First-principles data

* (111)-oriented bixbyite Sc$_2$O$_3$ with a clean surface, ligand transfer O* + SF4 → O-SF3* + F*, which hands F to a top Sc atom (originally bonded to 5 O), 1.67 nm² supercell: ωB97M-V//r2SCAN+rVV10 (remark: not checked against measurements; a barrierless path may exist; the ligand ends on another atom) reaction barrier with respect to the adsorbed reactant 0.01 eV, TS energy relative to separated reactants -0.87 eV, reverse barrier 0.99 eV
* SiH2I2 adsorbed on bare In0.5Ga0.5As(110), coverage 0.69 per nm², intact: r2SCAN+rVV10 (remark: the alloy is an ordered stand-in; at best metastable, as a reacted form is lower in r2SCAN+rVV10) E$_{def}$,surf 0.05 eV, deformation energy of the adsorbate 0.02 eV, adsorbate-slab interaction energy, excluding deformation energies -0.92 eV, nonlocal dispersion component of E$_{ads}$ -0.41 eV, change in zero-point energy upon adsorption 0.01 eV, highest harmonic wavenumber of the adsorbate 2275 cm⁻¹
* copper dialuminide (CuAl$_2$) (No. 140), Si_Cu-C_i pair, θ phase, 96-atom host supercell: r²SCAN Si–C separation in the most stable configuration found 3.22 Å
* gaseous Ru(acac)3, name: tris(acetylacetonato)ruthenium: binary-encounter-Bethe (BEB) theory on G0W0 levels//ωB97X-D3(BJ) (remark: not checked against measurements) k$_{ion}$ (Maxwellian electrons, k$_{BT}$ = 2 eV) 2.3e-15 m³/s, k$_{ion}$ (Maxwellian electrons, k$_{BT}$ = 3 eV) 1.5e-14 m³/s, k$_{ion}$ (Maxwellian electrons, k$_{BT}$ = 5 eV) 8.2e-14 m³/s, k$_{ion}$ (Maxwellian electrons, k$_{BT}$ = 10 eV) 4e-13 m³/s
* the reaction SiH3Cl* → SiH3* + Cl* on Si-terminated CoSi2(111) precovered with 1.3 iPr-amd per nm², 1.49 nm² cell, iPr-amd: N,N'-diisopropylacetamidinate: harmonic transition-state theory on rev-vdW-DF2 (remark: this method missed its lab check on clean surfaces' barriers) log₁₀ of the forward rate constant k$_f$ (s⁻¹) at 200 °C 3.5, log₁₀ of the forward rate constant k$_f$ (s⁻¹) at 300 °C 4.9, log₁₀ of the forward rate constant k$_f$ (s⁻¹) at 400 °C 6.0, common logarithm of the rate constant of the back reaction in s⁻¹ per site, at 300 °C and unit coverages -0.7, log10 of the reactive uptake coefficient at 300 °C, excluding site blocking by the layer -7.6
* unsupported (0001)-oriented slab of 4 cation layers from the P-3m1 hexagonal polymorph of La$_2$O$_3$, 2×2 slab with NH$_3$ adsorbed on both sides, 1 per 53 Å² on each, indexed to a 3.9 × 3.9 × 6.1 Å cell: r2SCAN on r2SCAN+rVV10 geometries (remark: not checked against measurements; sensitive to the arrangement of H) vacuum-level difference ΔE$_{vac}$ between the two sides (absolute value) 0.00 eV
* Ge(100)-(2×1), with one SH and one H on each dimer, and every SH on the same side of the row, reaction S-H* + WF6 → S-WF5* + HF (first ligand exchange), 1.28 nm² cell: transition-state theory on RPBE//r2SCAN+rVV10 (remark: r2SCAN+rVV10 missed its lab check on barriers) lg(r/s⁻¹) per free surface site, gas → TS, 1 Torr, 100 °C -24.9, lg(r/s⁻¹) per free surface site, gas → TS, 1 Torr, 200 °C -19.7, lg(r/s⁻¹) per free surface site, gas → TS, 1 Torr, 300 °C -16.2, lg(r/s⁻¹) per free surface site, gas → TS, 1 Torr, 400 °C -13.8
* heavily doped AlP (F-43m) with 1.56% substitution of Al by Ge ([Ge] = 3.8×10²⁰ cm⁻³), periodically repeated neutral dopants, lattice constants fixed at the undoped r2SCAN values: r²SCAN (remark: not checked against measurements) mean linear strain ε$_{lin}$ if the fixed-cell constraint were released -0.016 %, doping-induced linear strain coefficient β (ε = βN) -0.41 Å³, theoretical lattice-strain component of ΔE$_g$ upon doping -0.001 eV
* bare GaN(10-10), ordered monolayer of the carboxylic acid C7HF5O2 (R-COOH → RCOO* + H*, R = pentafluorophenyl, H* on a surface anion), 2.43 molecules per nm², 2 per cell: rev-vdW-DF2 (remark: this kind of calculation missed its lab check) film thickness from the topmost atom of the uncoated substrate to the topmost atom of the monolayer, ignoring hydrogen 5.1 Å
* a Ga vacancy with added 3 H near the interface of SiO2 on the polar faces of GaN, 3.3 Å into the GaN from interface 1, the Ga face, (0001), of GaN against SiO2: HISS (remark: one site in one model; not checked against measurements) binding energy of 3 H relative to free atoms (positive = bound), in charge state 0 before and after 14.15 eV, binding energy relative to 3 free H atoms (positive if bound), Fermi level at mid-gap of GaN 13.63 eV, E$_b$ relative to 3 isolated H atoms (E$_b$ > 0 if bound), E$_F$ at the conduction band minimum of GaN 8.31 eV
* InAl3P4 (P-43m), Pt on In's site, an ordered alloy: r2SCAN with HSE06 band edges lowest charge state that is stable -2 e
* trinickel aluminide (Ni$_3$Al) (No. 221), sulfur trapped by the nickel vacancy: r²SCAN (remark: not checked against measurements; run without spin, though r2SCAN would give the crystal moments) log10 of the vacancy-to-host-atom ratio at which half of the sulfur is trapped at 100 °C -37.6, log10 of the vacancy-to-host-atom ratio at which half of the sulfur is trapped at 400 °C -21.7, log10 of the vacancy-to-host-atom ratio at which half of the sulfur is trapped at 800 °C -14.4
* pristine Al(111), ordered monolayer of the carboxylic acid C12H24O3 (R-COOH → RCOO* + ½ H2, R = 11-hydroxyundecyl), grafting density 4.84 molecules/nm², 1 per simulation cell: rev-vdW-DF2 (remark: not checked against measurements; a thicker slab binds a little more weakly) monolayer formation energy per molecule from the uncoated substrate and the vapor (negative values favorable) -2.68 eV, grafting energy per unit area from the vapour onto the ungrafted surface (negative = favourable) -13.0 eV/nm²
* wurtzite aluminum nitride (No. 186), pair made of a Mg dopant on an Al site and a Zr dopant on an Al site, most favourable atomic arrangement for each defect charge: DD-r2SCAN (remark: not checked against measurements) relaxation volume in charge state 0 12.6 Å³, slope of the defect formation energy versus biaxial strain in the (001) plane (tensile positive) for charge state 0 -366 meV/%, rate of change of the formation energy with uniaxial-stress tensile strain along [100], q = 0, lowest value over orientations -140 meV/%, strain sensitivity of the defect formation energy under [100] uniaxial tensile stress, signed maximum over orientations (q = 0) -126 meV/%
* three-coordinated Si defect (2 × Si, 1 × O neighbors) near the interface of Si(001) with HfSiO$_4$, 0.7 Å into the Si from interface 1, the upper (001) face of Si against HfSiO4, total charge 0, reaction: Si-H + H′2 → Si-H′ + HH′: r²SCAN (remark: one path at one site in one model; the same calculation in HSE06 missed its lab check) forward barrier height 2.13 eV
* In in place of one N atom 2.4 Å below the N-terminated ε-TaN(10-11) surface: rev-vdW-DF2 (remark: metastable, as a structure with a displaced host atom lies over 1 eV lower) height of the indium atom over the uppermost atoms of the pristine surface -2.03 Å, shift of In from its lattice site 0.45 Å, In–N NN distance 2.36 Å, In–Ta NN distance 2.45 Å, atoms-in-molecules (AIM) charge of indium -0.36 e, maximum atomic displacement d$_{max}$ in the host 0.74 Å